Computed values

rev-vdW-DF2 run on activated complex for phosphorus diffusion into the (110) face of tungsten, 1.8 P atoms/nm², between the most stable surface site and the most stable site 2.15–4.3 Å below the surface (remark: the saddle leads to a state with a displaced host atom) finished: largest atomic displacement in the host lattice = 0.50 Å, host strain energy E_strain = 4.93 eV